| Crystal | Space group | Theory | Bulk modulus B_0 [GPa] |
|---|---|---|---|
| monoclinic Mg2 N6 Sr1 Zr3 | C2/m | PBEsol | 174 |
| tetragonal Au1 Ti1 Zn1 | P4mm | PBEsol | 133 |
| hexagonal Al1 Y1 Zn4 | P6/mmm | PBEsol | 86 |
| orthorhombic Al4 As2 P1 Sb1 | Pmm2 | PET-MAD-S 1.6 (machine-learned potential) | 64 |
| orthorhombic Hf3 Ir6 Li1 Mg2 | Immm | PBEsol | 198 |
| rhombohedral H1 I1 O1 Zr1 | R3̄m | HSE06+D3(BJ) | 64 |
| orthorhombic Ag2 Ba1 Sn1 Zn1 | Imm2 | PBEsol | 57 |
| orthorhombic Au1 Mg2 Sr1 | Cmcm | HSE06 | 35 |